Calculated properties

Calculations on rhombohedral ordered Sn₀.₅Ge₀.₅S₀.₅Te₀.₅ (#160) (+2.4% (0001) biaxial strain) with GGA-PBEsol yield a strain-induced change in total energy of 7.617 meV/atom and an average in-plane stress (tensile positive) of 2.050 GPa.
With GGA-PBEsol, we obtain for CaSnTe2 (P4/mmm) (-4.5% biaxial strain in the (001) plane, other dimensions held) a strain-induced change in total energy of 58.45 meV/atom and an average in-plane stress (tensile positive) of -7.486 GPa.
With GGA-PBEsol, we obtain for rhombohedral Cd₂Fe₃Si (#166) (+2.4% (0001) biaxial strain) (remark: doubtful) a strain-induced change in total energy of 12.04 meV/atom.
Calculations on orthorhombic Ga₂AlBP₄ (#38) (under uniaxial strain of -1.5% in the [010] direction) with GFN1-xTB (tight binding) yield a strain-induced change in total energy of 1.696 meV/atom and a uniaxial tensile stress (negative in compression) of -1.847 GPa.
With vdW-DF-C09, we obtain for cubic magnesium silicide (under uniaxial strain of +2% in the [111] direction) a strain-induced change in total energy of 2.974 meV/atom and a uniaxial tensile stress (negative in compression) of 2.098 GPa.
Calculations on B1 barium telluride (-0.75% (001) biaxial strain) with GGA-PBEsol yield a strain-induced change in total energy of 1.536 meV/atom and an average in-plane stress (tensile positive) of -0.676 GPa.
With r²SCAN, we obtain for rhombohedral ordered In₀.₆Al₀.₄P₀.₂Sb₀.₈ (#160) (+1% (0001) biaxial strain) a strain-induced change in total energy of 2.086 meV/atom and an average in-plane stress (tensile positive) of 1.065 GPa.
Calculations on monoclinic mercury(II) molybdate (#15) (ε_biax = +2.4% in the (100) plane, all other strains zero) with vdW-DF3-opt1 yield a strain-induced change in total energy of 6.337 meV/atom and an average in-plane stress (tensile positive) of 3.161 GPa.
Calculations on thortveitite-type scandium pyrogermanate (#12) (-1.5% (100) biaxial strain) with r²SCAN yield a strain-induced change in total energy of 3.529 meV/atom and an average in-plane stress (tensile positive) of -3.034 GPa.
Calculations on LiSn2I5 (C2) (+2% uniaxial strain along [100]) with r²SCAN yield a strain-induced change in total energy of 0.784 meV/atom and a uniaxial tensile stress (negative in compression) of 0.304 GPa.
With GGA-PBEsol, we obtain for orthorhombic lithium oxide (#62) (+2.4% (001) biaxial strain) a strain-induced change in total energy of 4.671 meV/atom and an average in-plane stress (tensile positive) of 3.913 GPa.
With Hartree-Fock, we obtain for K2AgIrCl6 (P-3m1) (+1% uniaxial strain along [1-100], other dimensions held) a strain-induced change in total energy of 0.148 meV/atom and a uniaxial tensile stress (negative in compression) of 0.151 GPa.